Simulation summary

HP-potassium triborate (space group C2/c, monoclinic), conduction-band electrons | r²SCAN + spin-orbit coupling | S (900 K, doping 1e+21 cm⁻³): -55 μV K⁻¹
BaTiIrO6 (space group P312, trigonal) | r2SCAN | calculated band gap: 0.83 eV
YAl0.5Lu0.5O3/KTaO3, (001) orientation, at the in-plane lattice constant of PbTiO3 | a dielectric-dependent hybrid + spin-orbit coupling (remark: the hole barrier from the first layer into the second missed its lab check) | VBM of YAl0.5Lu0.5O3 relative to KTaO3: 0.062 eV
V2RuPt (space group C2/m, monoclinic) | r2SCAN | quadrupole asymmetry parameter for ruthenium: 0.33
Ag2CdSiTe3S (space group Cm, monoclinic) | r²SCAN+rVV10 | 1D u_rms(Ag) at 0 K: 0.056 angstrom | 1D u_rms(Cd) at 0 K: 0.050 angstrom | 1D u_rms(Si) at 0 K: 0.051 angstrom | 1D u_rms(Te) at 0 K: 0.043 angstrom | 1D u_rms(S) at 0 K: 0.055 angstrom
La3Au2 (space group P4/mbm, tetragonal) | r2SCAN | Vzz(Au): 23.7 ×10²¹ V/m² | quadrupole asymmetry parameter for gold: 0.29 | Au quadrupolar coupling constant CQ (absolute value): 314 MHz | highest Au NQR frequency: 159 MHz
RaMn2Sb2 (space group I4/mmm, tetragonal) | r²SCAN + spin-orbit coupling | orbital contribution to the Mn magnetic moment with spins oriented along the c axis: 0.031 μ_B | orbital contribution to the Mn magnetic moment with spins oriented along the a axis: 0.025 μ_B
alpha-hafnium molybdate, molybdenum-on-hafnium antisite defect, Wyckoff position 2b at (0, 0, 0), most favourable chemical potential limit for the defect | r²SCAN+rVV10 with HSE06 band edges | defect formation energy of the +2 charge state for EF at the valence band edge: -4.34 eV | defect formation energy of the +1 charge state for EF at the valence band edge: -2.00 eV | defect formation energy of the 0 charge state for EF at the valence band edge: 0.88 eV | defect formation energy of the -1 charge state for EF at the valence band edge: 4.46 eV
MgGa2SiN4 (space group I-42m, tetragonal), vanadium dopant on a magnesium site | r²SCAN with HSE06 band edges | (3+/2+) charge transition level above the VBM: 0.40 eV
R-Nb2O5 (space group C2/m), Ti on Nb's site, in the growth that favours it most | r²SCAN with HSE06 band edges (remark: further charges may be stable) | defect formation energy of the +2 charge state for EF at the valence band edge: -0.38 eV | defect formation energy of the +1 charge state for EF at the valence band edge: 0.66 eV | defect formation energy of the 0 charge state for EF at the valence band edge: 1.93 eV | defect formation energy of the -1 charge state for EF at the valence band edge: 2.90 eV
Sc2RhIrGa4 (space group Amm2, orthorhombic) | r2SCAN | Vzz(Ir): 12.4 ×10²¹ V/m² | quadrupole asymmetry parameter for iridium: 0.51 | Ir quadrupolar coupling constant CQ (absolute value): 245 MHz | highest Ir NQR frequency: 128 MHz
YZr2Co3 (space group P4/mmm, tetragonal) | r²SCAN + spin-orbit coupling | magneto-crystalline anisotropy energy density K_MCA: -0.083 MJ/m³ | magnetocrystalline anisotropy energy: -0.018 meV per magnetic atom
C32H28F6N8O4Zn (space group P-1, triclinic), chlorine dopant on a fluorine site, Wyckoff 2i, at 0.5 1.0 0.66 in direct coordinates | r²SCAN+rVV10 with HSE06 band edges | (-/2-) charge transition level below the CBM: 0.35 eV
WFeNi2 (space group I4/mmm) | r²SCAN + spin-orbit coupling | orbital contribution to the W magnetic moment with spins oriented along the c axis: 0.033 μ_B | orbital contribution to the W magnetic moment with spins oriented along the a axis: 0.002 μ_B | orbital contribution to the Ni magnetic moment with spins oriented along the a axis: 0.017 μ_B
Mn4Co3Rh (space group I4/mmm) | r²SCAN + spin-orbit coupling | orbital contribution to the Mn magnetic moment with spins oriented along the c axis: 0.017 μ_B | orbital contribution to the Mn magnetic moment with spins oriented along the a axis: 0.017 μ_B
PtCu3Au (space group C2/c, monoclinic) | r2SCAN | Vzz(Pt): -6.67 ×10²¹ V/m² | quadrupole asymmetry parameter for platinum: 0.98 | Vzz(Au): -13.4 ×10²¹ V/m² | quadrupole asymmetry parameter for gold: 0.79 | Au quadrupolar coupling constant CQ (absolute value): 177 MHz | highest Au NQR frequency: 97.2 MHz
KMnH2Cl8 (space group P-1) | r²SCAN+U+rVV10 | convex hull distance ΔE_hull: 97 meV per atom | ρ: 2.16 g/cc
tetragonal PbTiO3 (space group P4mm), neutral Ti vacancy, Ti-rich | r2SCAN | formation energy without structural relaxation: 16.36 eV
BaLaAuTe2Se (space group Cmcm), 197Au Mössbauer spectrum | r²SCAN+rVV10 | ΔEQ(Au): -0.95 mm/s | Vzz(Au): -8.68 ×10²¹ V/m² | quadrupole asymmetry parameter for gold: 0.41
PSe (space group C2/m, monoclinic) | r²SCAN+rVV10 | 1D u_rms(P) at 298 K: 0.130 angstrom | 1D u_rms(Se) at 298 K: 0.149 angstrom
BiTeI on HfNCl | HSE06 with a spin-orbit shift | calculated band gap Eg of HfNCl: 3.373 eV | calculated band gap Eg of BiTeI: 0.974 eV
Rb2OsCl4F2 (space group I4/mmm, tetragonal) | r²SCAN+rVV10 | Os quadrupolar coupling constant CQ (absolute value): 482 MHz | highest Os NQR frequency: 241 MHz
Sn3O4 (space group Pbam) | HSE06 + spin-orbit coupling | thermoelectric power of the undoped crystal parallel to the b axis at 900 K: 7 μV K⁻¹
rubidium dichloroiodide (RbICl2) (space group R-3m, rhombohedral) | r²SCAN+rVV10 shifted to the HSE06 gap | Abbe number (νd): 18